Formula & Theory & Remark & 0 K thermochemical threshold energy [eV] \\
\hline
gas-phase ion-pair formation e⁻ + SnHEt2 → SnEt2⁺ + H⁻ + e⁻ & CCSD(T)//ωB97X-D3(BJ) & not checked against measurements & 8.72 \\
gas-phase dissociative electron attachment e⁻ + Si(GeH3)(OMe)3 → Si(OMe)3⁻ + GeH3 & PBE0-D3(BJ)//ωB97X-D3(BJ) & not checked against measurements & 1.91 \\